Calculated properties

r2SCAN+rVV10 run on LaAuSnTe3 (Cmcm) finished: size of the Au NMR quadrupolar coupling C_Q = 56.3 MHz, highest pure quadrupole resonance frequency of gold = 30.1 MHz
r²SCAN run on HgSrOSe (P6_3mc, No. 186) finished: size of the Hg NMR quadrupolar coupling C_Q = 194 MHz, highest pure quadrupole resonance frequency of mercury = 97.2 MHz
r²SCAN run on KIr2As2 (I4/mmm) finished: size of the Ir NMR quadrupolar coupling C_Q = 235 MHz, highest pure quadrupole resonance frequency of iridium = 117 MHz
r²SCAN run on Al2ZnAu2La (P-3m1, No. 164) finished: size of the Au NMR quadrupolar coupling C_Q = 109 MHz, highest pure quadrupole resonance frequency of gold = 54.3 MHz
r²SCAN run on AuPdY2 (Amm2, No. 38) finished: size of the Au NMR quadrupolar coupling C_Q = 250 MHz, highest pure quadrupole resonance frequency of gold = 132 MHz
r²SCAN run on SnZnIrCa (C2/m, No. 12) finished: size of the Ir NMR quadrupolar coupling C_Q = 150 MHz, highest pure quadrupole resonance frequency of iridium = 80.5 MHz
r²SCAN run on IrCaF6 (R-3, No. 148) finished: size of the Ir NMR quadrupolar coupling C_Q = 908 MHz, highest pure quadrupole resonance frequency of iridium = 454 MHz
r²SCAN run on IrCoLa2 (Amm2, No. 38) finished: size of the Ir NMR quadrupolar coupling C_Q = 402 MHz, highest pure quadrupole resonance frequency of iridium = 226 MHz
r²SCAN run on Ga8Au2Pd (C2/m, No. 12) finished: size of the Au NMR quadrupolar coupling C_Q = 84.0 MHz, highest pure quadrupole resonance frequency of gold = 48.4 MHz
r²SCAN run on Sr2Rh4IrSn3 (P-4m2) finished: size of the Ir NMR quadrupolar coupling C_Q = 175 MHz, highest pure quadrupole resonance frequency of iridium = 87.3 MHz
r²SCAN run on Ca2Co3Ir2B4 (Fmmm) finished: size of the Ir NMR quadrupolar coupling C_Q = 462 MHz, highest pure quadrupole resonance frequency of iridium = 232 MHz
r2SCAN+rVV10 run on AuCoSb6 (C2/m, No. 12) finished: size of the Au NMR quadrupolar coupling C_Q = 35.5 MHz, highest pure quadrupole resonance frequency of gold = 18.8 MHz
r²SCAN run on Ga4IrRh3Ca2 (P-4m2, No. 115) finished: size of the Ir NMR quadrupolar coupling C_Q = 513 MHz, highest pure quadrupole resonance frequency of iridium = 257 MHz
r2SCAN+U run on La2CuCoO6 (P21/c) finished: size of the Cu NMR quadrupolar coupling C_Q = 6.87 MHz, highest pure quadrupole resonance frequency of copper = 3.48 MHz, main component V_zz of the EFG tensor at Co = 19.7 ×10²¹ V/m², η_Q(Co) = 0.32, size of the Co NMR quadrupolar coupling C_Q = 200 MHz, highest pure quadrupole resonance frequency of cobalt = 42.5 MHz
r²SCAN run on GaAu2BaGe (I-4m2, No. 119) finished: size of the Au NMR quadrupolar coupling C_Q = 102 MHz, highest pure quadrupole resonance frequency of gold = 52.7 MHz
r2SCAN+U run on IrNiO4 (Cmmm, No. 65) finished: size of the Ir NMR quadrupolar coupling C_Q = 568 MHz, highest pure quadrupole resonance frequency of iridium = 325 MHz
r2SCAN+rVV10 run on HgTl2NaCl5 (Cmc2_1, No. 36) finished: size of the Hg NMR quadrupolar coupling C_Q = 122 MHz, highest pure quadrupole resonance frequency of mercury = 66.0 MHz
r²SCAN run on Au2Pd3Mg2 (C2/m, No. 12) finished: size of the Au NMR quadrupolar coupling C_Q = 150 MHz, highest pure quadrupole resonance frequency of gold = 74.9 MHz
r²SCAN run on IrThSi3 (I4mm, No. 107) finished: size of the Ir NMR quadrupolar coupling C_Q = 85.6 MHz, highest pure quadrupole resonance frequency of iridium = 42.8 MHz
r2SCAN+rVV10 run on HfHg2Cl5 (P-1, No. 2) finished: size of the Hf NMR quadrupolar coupling C_Q = 2804 MHz, highest pure quadrupole resonance frequency of hafnium = 596 MHz
r²SCAN run on Al2IrBa2 (R-3m, No. 166) finished: size of the Ir NMR quadrupolar coupling C_Q = 233 MHz, highest pure quadrupole resonance frequency of iridium = 116 MHz
r2SCAN+U run on IrCoSr3O6 (C2/c, No. 15) finished: size of the Ir NMR quadrupolar coupling C_Q = 584 MHz, highest pure quadrupole resonance frequency of iridium = 301 MHz
r²SCAN run on CrB-type IrTh finished: size of the Ir NMR quadrupolar coupling C_Q = 507 MHz, highest pure quadrupole resonance frequency of iridium = 270 MHz
r2SCAN+rVV10 run on NbAuCs2S4 (Fddd, No. 70) finished: size of the Au NMR quadrupolar coupling C_Q = 188 MHz, highest pure quadrupole resonance frequency of gold = 94.3 MHz
r²SCAN run on KIr(PO4)2 (C2/m) finished: size of the Ir NMR quadrupolar coupling C_Q = 643 MHz, highest pure quadrupole resonance frequency of iridium = 335 MHz
r2SCAN+rVV10 run on OsRb2Br5Cl (I4mm, No. 107) finished: size of the Os NMR quadrupolar coupling C_Q = 645 MHz, highest pure quadrupole resonance frequency of osmium = 322 MHz
r²SCAN run on Ir2MgSc3 (P4/mmm, No. 123) finished: size of the Ir NMR quadrupolar coupling C_Q = 157 MHz, highest pure quadrupole resonance frequency of iridium = 78.3 MHz
r²SCAN run on IrNiSi2 (Pmm2, No. 25) finished: size of the Ir NMR quadrupolar coupling C_Q = 267 MHz, highest pure quadrupole resonance frequency of iridium = 147 MHz
r²SCAN run on Zn6IrZr2 (P-3m1, No. 164) finished: size of the Ir NMR quadrupolar coupling C_Q = 65.4 MHz, highest pure quadrupole resonance frequency of iridium = 32.7 MHz
r²SCAN run on NpCuSrS3 (Cmcm, No. 63) finished: size of the Cu NMR quadrupolar coupling C_Q = 7.75 MHz
r²SCAN run on AuCu4Ni (C2/m, No. 12) finished: size of the Au NMR quadrupolar coupling C_Q = 130 MHz, highest pure quadrupole resonance frequency of gold = 68.6 MHz
r²SCAN run on BaIrF6 (barium hexafluoroiridate(IV)) (R-3, No. 148) finished: size of the Ir NMR quadrupolar coupling C_Q = 902 MHz, highest pure quadrupole resonance frequency of iridium = 451 MHz